We ran DD-RSH-CAM on Mo_i in anatase titanium(IV) oxide (remark: this charge state isn't settled) and found that its Mo–O nearest-neighbour bond length for charge +6 is 1.74 Å, its Mo–O nearest-neighbour bond length for charge +5 is 1.73 Å, its Mo–O nearest-neighbour bond length for charge +4 is 1.88 Å, its Mo–O nearest-neighbour bond length for charge +3 is 1.89 Å and its Mo–O nearest-neighbour bond length for charge +2 is 2.02 Å.
We ran CCSD(T)//ωB97X-D3(BJ) on the gas-phase dissociative ionization e⁻ + norbornadiene → C7H7 (SMILES C1=CC2C=C[C]1C2) + H⁺ + 2 e⁻ (parent molecule: bicyclo[2.2.1]hepta-2,5-diene) and found that its 0 K thermochemical threshold energy is 18.25 eV.
We ran transition-state theory on optB88-vdW//r2SCAN+rVV10 on the reaction BuSH → SBu* + H* (by S-H scission; BuSH = butanethiol) on a-HfO2 (F coverage: 6.7 nm⁻²) (surface cell area 1.19 nm², p = 10 Pa) (remark: r2SCAN+rVV10 missed its lab check on sticking probabilities; includes a rearrangement of the surface; one patch of a glass that a learned potential made; the product can fall back, so it assumes a further step that takes 1 s; the slab has a lower form; with estimated vibrations) and found that its log10(net TOF / s⁻¹) at 150 °C, without competing reactions is -11.3, its log10(net TOF / s⁻¹) at 250 °C, without competing reactions is -10.6, its log10(net TOF / s⁻¹) at 350 °C, without competing reactions is -11.2 and its log10(net TOF / s⁻¹) at 450 °C, without competing reactions is -11.6.
We ran r2SCAN+rVV10 on the reaction O-H* + BuCCH → O-(BuCCH·H)* (BuCCH = 1-hexyne) on methyl-terminated amorphous SiO2 with residual OH (2.8 Si-CH3 and 1.4 OH per nm²), a model of SiOCH (1.45 nm² of surface per supercell) (remark: one patch of a glass that a learned potential made; the slab may have a lower form) and found that its length of the H-C bond created by the reaction, measured in the product is 1.08 Å and its length of the C-O bond created by the reaction, measured in the product is 1.38 Å.